Zn2NiFe (P4mm, no. 99), neutral point defect V_Fe, 32-atom supercell, referenced to the pure elements / r²SCAN / defect formation energy: 1.48 eV
Ga2Ti6N (P4/mmm, no. 123), neutral point defect V_N, 36-atom supercell, referenced to the pure elements / PBEsol / defect formation energy: 4.10 eV
Ca6S5 (C2/m, no. 12), neutral point defect V_S (site 2 of 3), 33-atom simulation cell, S-rich chemical potentials / PBEsol / defect formation energy: 4.82 eV
Ga3Cu11 (Pm, no. 6), neutral point defect V_Ga (site 2 of 2), 28-atom simulation cell, Ga-rich chemical potentials / HSE06 (remark: doubtful: it includes the strain energy of another functional's geometry) / defect formation energy: 1.59 eV
YCu7O12 (Im-3), neutral O interstitial, 40-atom cell, from the pure elements / MACE-MPA-0 (machine-learned potential) / defect formation energy: 1.92 eV
Al3P2As (P3m1, no. 156), neutral point defect H_i, 24-atom supercell, referenced to the pure elements / r²SCAN / defect formation energy: 2.21 eV
V8Ta3Ti (P3m1, no. 156), neutral point defect v_Ta (next to 4 Ta and 12 V), 36-atom supercell, referenced to the pure elements / r²SCAN / defect formation energy: 6.00 eV
Ruddlesden-Popper Cu2K3F7, neutral point defect V_K (12-fold site), 24-atom supercell, referenced to the pure elements / LDA (remark: doubtful: it includes the strain energy of another functional's geometry) / defect formation energy: 5.57 eV